Calculated properties

IrRuRh3NiAl6 (space group Fmmm) by r²SCAN => heat of formation -1.01 eV/atom
(010) SrGa2Al2 surface (space group Imm2), 4.5 Å thin film by PET-OMAD-S (machine-learned potential) => surface energy per unit area 0.78 J m-2
InGaSeTe (space group P3m1), 2D form, 1-layer by PBE+D3(BJ) => avg. NN distance rNN 2.648 Å, z_max − z_min of the atomic positions 5.203 Å, a-axis lattice constant 4.054 Å
NaCrF4 (space group P2/m) by r²SCAN => magnetization M 0.50 μB/atom